| Formula | Symmetry | Case | Functional | Remark | Result | experiment |
|---|---|---|---|---|---|---|
| GeSe (germanium monoselenide) | P63mc | - | MACE-MPA-0 (machine-learned potential) | doubtful: it includes the strain energy of another functional's geometry | enthalpy of formation -0.10 eV/atom | GeSe (Pnma): formation enthalpy = -50.3 kJ/mol (298.15 K) |
| Be1 Se2 Zn1 | P3m1 | - | optB88-vdW | - | calculated smallest direct gap 2.248 eV | - |
| O6 Ru1 Sr2 Ti1 | I4/m | biaxial ε∥ = -0.8%, (001) plane | AM05 | - | density of states N(E) averaged over approximately EF ± 0.2 eV 0.341 states/eV per atom; spin polarisation near the Fermi level -28.00 %; largest atomic spin magnetic moment 1.269 μ_B | - |
| Ag2 Ni1 Pd1 | Pmmm | ε_biax = +1.6% in the (010) plane, all other strains zero | RPBE | - | magnetization M 0.13 Bohr magnetons per atom | - |
| ordered Ge1.5Si1.5N4 | P-6 | biaxial ε∥ = -0.8%, (0001) plane | DFT-PBEsol | - | electron effective mass 0.37 m_0 | - |
| Ca1 Mn2 Pb2 | I4/mmm | AFM stacking of FM (110) layers | WC | - | magnetization M 0.00 Bohr magnetons per atom | - |
| C1 Hf4 N3 | C2/m | biaxial ε∥ = +3%, (001) plane | DFT-PBE | doubtful | E(ε) − E(0) 34.13 meV atom⁻¹ | - |
| ordered Hg0.5Zn0.5S | Cm | +3% axial strain in the [010] direction | DFT-PBEsol | - | electron effective mass 0.07 m_0 | - |
| fluorite iridium dioxide | Fm-3m | - | LAK | - | density of states N(E) averaged over approximately EF ± 0.2 eV 0.446 states/eV per atom; Fermi velocity averaged over the Fermi surface 4.670 10⁵ m/s | - |
| Cr1 Sb5 Zr10 | I422 | - | DFT-PBEsol | - | cell volume per atom 21.0 Å^3/atom | - |
| As1 B2 N1 | P-4m2 | - | GFN1-xTB (tight binding) | without LO-TO splitting | top zone-centre optical mode 851 1/cm | - |
| Fe6 Pb2 Si3 Sn1 | P3m1 | - | DFT-PBEsol | - | magnetization M 0.58 Bohr magnetons per atom | - |